Computed values

formula  symmetry  functional  bulk modulus [GPa]
Cu₂Ga₈Sr  I4/mmm, #139  r²SCAN  73
AgBa₂H₂InP₂  Pmna, #53  r²SCAN  44
Ga₂NaTe₃Tl  C2/m, #12  r2SCAN+rVV10  27
NaLi3Mg2Cd2Bi4  P-42m  r2SCAN+rVV10  36
Au₃In₅La₂  Cmc2₁, #36  r²SCAN  78
Cu₂LiO₃  I4̄m2, #119  r²SCAN  126
Cu₂SSe₂Si  Cmc2₁, #36  r²SCAN  77
CV₂Zn MAX phase  -  r²SCAN  176
LiOPt₂Ti₃  Fd3̄m, #227  r²SCAN  178
BiO2  F-43m  r²SCAN  104
Cs4Cd3Te7  Cm  r2SCAN+rVV10  16
FeNbO4  P21212  r2SCAN+U  198
CdNb₆Si  F4₁32, #210  r²SCAN  164
half-Heusler BiCoHf  -  r2SCAN+rVV10  141
GaAlSe3  R3m  r2SCAN+rVV10  40
AgCdBeInTe4  I-4  r²SCAN  45
Dy3BeZrS7  P63  r2SCAN+rVV10  40
HNdO₂  P2₁, #4  r2SCAN+rVV10  92
Al₃KP₄Sn  R3m, #160  r2SCAN+rVV10  62
BaCu₃₀O₁₆  C222, #21  r2SCAN+U  102
AlBi₂O₆Y  R3, #146  r²SCAN  90
NaPrS₂  P4/mmm, #123  r2SCAN+rVV10  67
Ba4PbBi5  Pmmm  r2SCAN+rVV10  36
hP6-B₂W  -  r²SCAN  323